With HSE06//r2SCAN+rVV10, we obtain for hydroxylated rutile SnO2(110), with 4.7 terminal OH and 4.7 bridging OH per nm², after replacing 7.0 OH per nm² by Cl (1.29 nm² slab cell) (remark: sensitive to the slab's thickness) a shift of the vacuum level from the unmodified surface, relative to the potential deep in the slab of 1.09 eV.
Calculations on the initially clean wurtzite ZnO(10-10) surface after adsorption of 8.9 HF molecules per nm² (1.34 nm² slab cell) with rev-vdW-DF2//r2SCAN+rVV10 (remark: a rebuilt layer, which a real surface needn't reach) yield a shift of the vacuum level from the unmodified surface, relative to the potential deep in the slab of 0.57 eV.
With rev-vdW-DF2//r2SCAN+rVV10, we obtain for HCl adsorbed on clean Ge(100)-p(2×2) with tilted dimers, 4.7 molecules nm⁻² (1.28 nm² slab cell) (remark: a rebuilt layer, which a real surface needn't reach; r2SCAN+rVV10 missed its lab check on level shifts) a shift of the vacuum level from the unmodified surface, relative to the potential deep in the slab of 1.06 eV.
With HSE06//r2SCAN+rVV10, we obtain for a rearranged F-bearing amorphous SiO$_2$ surface at an adsorbed HF coverage of 5.5 nm⁻² (1.45 nm² slab cell) (remark: a rebuilt layer, which a real surface needn't reach; one patch of a glass that a learned potential made) a shift of the vacuum level from the unmodified surface, relative to the potential deep in the slab of -0.19 eV.
With HSE06//r2SCAN+rVV10, we obtain for initially bare GaAs(110), after adsorbing 4.4 HF per nm² (1.35 nm² cell) (remark: r2SCAN+rVV10 missed its lab check on level shifts) a shift of the vacuum level from the unmodified surface, relative to the potential deep in the slab of 1.10 eV.
Calculations on the Cl-capped Si(100)-(2×1) dimer surface, one Cl per dimer atom, after F substitution of 1.7 Cl per square nanometre (1.18 nm² slab cell) with RPBE//r2SCAN+rVV10 (remark: r2SCAN+rVV10 missed its lab check on level shifts) yield a shift of the vacuum level from the unmodified surface, relative to the potential deep in the slab of 0.11 eV.
With rev-vdW-DF2//r2SCAN+rVV10, we obtain for amorphous HfO2 with 6.7 OH per nm², after replacing 1.7 OH per nm² by F (1.20 nm² cell) (remark: one patch of a glass that a learned potential made) a shift of the vacuum level from the unmodified surface, relative to the potential deep in the slab of 0.45 eV.
With HSE06//r2SCAN+rVV10, we obtain for initially bare GaN(10-10) after substitution of 2.0 N per nm², each by 3 Cl (0.99 nm² slab cell) a shift of the vacuum level from the unmodified surface, relative to the potential deep in the slab of 2.13 eV.